Simulation summary

Crystal  Symmetry  Method  Inverse screening radius [Å⁻¹]
rhombohedral ZnHf(BO<sub>3</sub>)<sub>2</sub>  R-3  a fit to the RPA's screening (on r2SCAN's bands)  1.50
rhombohedral rubidium germanium bromide  R3m  a fit to the RPA's screening (on r2SCAN's bands)  1.08
tetragonal lead titanate  P4mm  a fit to the RPA's screening (on r2SCAN's bands)  1.37
chalcopyrite MgSnP<sub>2</sub>  -  a fit to the RPA's screening (on r2SCAN's bands)  1.16
cubic rubidium hexaiodotellurate  -  a fit to the RPA's screening (on r2SCAN's bands)  1.09
tetragonal silver thiophosphate  I-42m  a fit to the RPA's screening (on r2SCAN's bands)  1.28
trigonal Li<sub>2</sub>MgO<sub>2</sub>  P-3m1  a fit to the RPA's screening (on r2SCAN's bands)  1.41
monoclinic ordered Sn<sub>0.5</sub>Ge<sub>0.5</sub>Te  Cm  a fit to the RPA's screening (on r2SCAN's bands)  1.19
rhombohedral LiAgBr<sub>2</sub>  R-3m  a fit to the RPA's screening (on r2SCAN's bands)  1.26
orthorhombic Zn<sub>2</sub>GaAsTe<sub>2</sub>  Imm2  a fit to the RPA's screening (on r2SCAN's bands)  1.17
tetragonal AgAlSiTe<sub>4</sub>  I-4  a fit to the RPA's screening (on r2SCAN's bands)  1.17
monoclinic TlIn<sub>3</sub>I<sub>4</sub>  Pm  a fit to the RPA's screening (on r2SCAN's bands)  1.13
triclinic Hg<sub>2</sub>P<sub>2</sub>O<sub>7</sub>·2H<sub>2</sub>O  P-1  a fit to the RPA's screening (on r2SCAN's bands)  1.38
trigonal SrCd<sub>2</sub>As<sub>2</sub>  P-3m1  a fit to the RPA's screening (on r2SCAN's bands)  1.21
triclinic Hg<sub>2</sub>WTe<sub>2</sub>O<sub>8</sub>  P-1  a fit to the RPA's screening (on r2SCAN's bands)  1.20
orthorhombic Cs<sub>2</sub>NaGaSb<sub>2</sub>  Ibam  a fit to the RPA's screening (on r2SCAN's bands)  1.08
cotunnite-type lead bromide  Pnma  a fit to the RPA's screening (on r2SCAN's bands)  1.19
monoclinic CsTlSeS<sub>2</sub>  Cc  a fit to the RPA's screening (on r2SCAN's bands)  1.19
monoclinic Ba<sub>3</sub>Ag<sub>2</sub>Te<sub>4</sub>  Cm  a fit to the RPA's screening (on r2SCAN's bands)  1.16
monoclinic HgAlS<sub>2</sub>  P2<sub>1</sub>/c  a fit to the RPA's screening (on r2SCAN's bands)  1.24
hexagonal yttrium chloride  P6<sub>3</sub>/m  a fit to the RPA's screening (on r2SCAN's bands)  1.33
matlockite-type lead fluorobromide  -  a fit to the RPA's screening (on r2SCAN's bands)  1.26
cubic Cs<sub>2</sub>LiBiCl<sub>6</sub>  Fm-3m  a fit to the RPA's screening (on r2SCAN's bands)  1.24
AgGaTeSe  Cc  a fit to the RPA's screening (on r2SCAN's bands)  1.18
RbICl2  Pa-3  a fit to the RPA's screening (on r2SCAN's bands)  1.20
Cs2AgBiCl6 double perovskite  Fm-3m  a fit to the RPA's screening (on r2SCAN's bands)  1.19
InHI2  Immm  a fit to the RPA's screening (on r2SCAN's bands)  1.14
tetragonal Ca<sub>4</sub>CdO<sub>5</sub>  I4/m  a fit to the RPA's screening (on r2SCAN's bands)  1.44
tetragonal Na<sub>2</sub>LiBe<sub>2</sub>F<sub>7</sub>  P-42<sub>1</sub>m  a fit to the RPA's screening (on r2SCAN's bands)  1.45
trigonal lead fluoride  P-3m1  a fit to the RPA's screening (on r2SCAN's bands)  1.30
orthorhombic SrCaSi  Pnma  a fit to the RPA's screening (on r2SCAN's bands)  1.14
orthorhombic Cs<sub>2</sub>NaAlAs<sub>2</sub>  Ibam  a fit to the RPA's screening (on r2SCAN's bands)  1.13